DFT results

Task: estimate the r²SCAN+D4 result for Te2O3F2 in P-1.
Answer: atomic volume 14.4 Å^3/atom

Q: What does PBEsol+DMFT give for cubic manganese hexafluorozirconate?
A: The long-time d-shell moment in the paramagnet (maximum over sites) is 4.915 Bohr magnetons and the maximum equal-time d-shell moment is 4.924 Bohr magnetons.

Task: estimate the PET-OMAD-S (machine-learned potential) result for lithium aluminum selenide (LiAlSe2) in I4/mcm.
Answer: lowest zone-center optical phonon frequency (negative if imaginary) -110.6 cm⁻¹

Q: What does DFT (PBEsol) give for ordered AlP0.5Sb0.5 in R3m (4 GPa)?
A: The lowest zone-center optical phonon frequency (negative if imaginary) is 34.00 cm⁻¹, the directionally averaged lattice thermal conductivity κL at 300 K is 13.68 W/(m·K), the κ_lat ⊥ c at 300 K is 17.26 W/(m·K) and the mean phonon thermal conductivity κph at 300 K, excluding phonon-isotope scattering is 13.79 W/(m·K).

Q: What does r²SCAN+D3(BJ) give for Cl2FrK in R-3m?
A: The me* is 0.40 m0.

Q: What does AM05 give for Mg2Pt2Y in I4/mmm?
A: The calculated band gap is 0.00 eV.

Q: What does PBEsol+DMFT give for ordered V2Si0.5Sn0.5C in P-6m2?
A: The long-time d-shell moment in the paramagnet (maximum over sites) is 0.238 Bohr magnetons, the maximum equal-time d-shell moment is 1.820 Bohr magnetons and the quasi-particle mass in units of the bare band mass is 1.222.

Task: estimate the DFT (PBEsol) result for K2NiF4-type dicalcium silicate in I4/mmm (+1% biaxial strain parallel to (100)).
Answer: lowest zone-center optical phonon frequency (negative if imaginary) 187.3 cm⁻¹, mean high-frequency relative permittivity 3.800 and zero-frequency electronic refractive index (directional average) 1.949
As measured, unstrained Ca2SiO4 (β (larnite), P21/c) has a refractive index of 1.715 (at 589 nm).

Task: estimate the DFT (r2SCAN) result for OsAlO4 in P21/c (remark: doubtful).
Answer: ΔEf -1.98 eV/atom

Q: What does hybrid DFT (HSE06) give for AlGaNP in P3m1 (uniaxial strain ∥ [0001]: +1.5%)?
A: The calculated band gap is 0.00 eV.

Task: estimate the DFT (r2SCAN) result for Cu2In2Se3S in C2 (at 4 GPa) (remark: without LO-TO splitting).
Answer: highest phonon wavenumber at q = 0 (without LO–TO splitting) 318 cm⁻¹

Task: estimate the rSCAN result for AlPt2SrTi in I-4m2.
Answer: density of states within about 0.2 eV of the Fermi energy 0.978 states/eV per atom

Task: estimate the rVV10 result for CuSTl in P4/nmm (remark: without LO-TO splitting).
Answer: highest phonon wavenumber at q = 0 (without LO–TO splitting) 243 cm⁻¹

Q: What does optB86b-vdW give for ZnSnAs2 in I-42d (on the lattice of ZnSnP2)?
A: The calculated direct gap Eg,dir is 0.393 eV.
As measured, unstrained ZnSnAs2 (I-42d) has a band gap of 0.7 eV.

Task: estimate the optB88-vdW result for cubic yttrium oxyfluoride in F-43m.
Answer: lowest zone-center optical phonon frequency (negative if imaginary) 254.1 cm⁻¹

Task: estimate the DFT (r2SCAN) result for AgCu5 in P4/mmm.
Answer: density of states within about 0.2 eV of the Fermi energy 0.286 states/eV per atom, direction-averaged Drude plasma frequency 8.736 eV, Drude ħω_p (ab-plane component) 8.780 eV, bare c-axis plasma frequency ωp,c 8.647 eV, directionally averaged resistivity–mean free path product 7.364 10⁻¹⁶ Ω m² and resistivity–mean free path product in the basal plane 7.148 10⁻¹⁶ Ω m²

Q: What does DFT (r2SCAN) give for ordered Sc0.5Al0.5N in P-4m2 (4 GPa)?
A: The lowest zone-center optical phonon frequency (negative if imaginary) is 279.9 cm⁻¹, the directionally averaged lattice thermal conductivity κL at 300 K is 96.16 W/(m·K), the κ_lat ⊥ c at 300 K is 112.8 W/(m·K), the c-axis component of the lattice thermal conductivity tensor at 300 K is 62.77 W/(m·K) and the mean phonon thermal conductivity κph at 300 K, excluding phonon-isotope scattering is 96.24 W/(m·K).

Task: estimate the MS1 result for AsB6P2Sb3 in P3m1.
Answer: mh* (harmonic average over directions) 0.315 m0

Q: What does hybrid DFT (HSE06) give for BiLi2Rb4Sb in Amm2?
A: The ΔEf is -0.50 eV/atom.

Task: estimate the DFT (PBEsol) result for MgS2Se4Zn5 in Cm (uniaxial strain ∥ [001]: -1%).
Answer: atomic volume 21.8 Å^3/atom

Q: What does MS-PBEl give for Zr2PdAu in P4/mmm?
A: The atomic volume is 18.8 Å^3/atom.

Task: estimate the DFT (PBEsol) result for Cu2GeSiZr in Cmcm (remark: doubtful: it relaxed to a cell whose proportions differ from the given one's by over 8%).
Answer: density of states within about 0.4 eV of the Fermi energy 0.277 states/eV per atom, isotropic shear modulus μ (Hill approximation) 58.67 GPa, aggregate Young's modulus Y (VRH) 155.4 GPa, highest zone-center phonon frequency of the computed cell 450.1 cm⁻¹, formation energy referenced to the I4/mmm phases of ZrCu2Si2 and ZrCu2Ge2 4.627 meV/atom and Hill-averaged Poisson ratio 0.325

Q: What does AM05 give for Br5Cd2ClSr in Cm (remark: doubtful)?
A: The mh* (harmonic average over directions) is 2.694 m0.

Task: estimate the MVS result for CGe3Si2 in I-4m2 (-0.5% biaxial strain parallel to (001)).
Answer: density of states within about 0.2 eV of the Fermi energy 0.015 states/eV per atom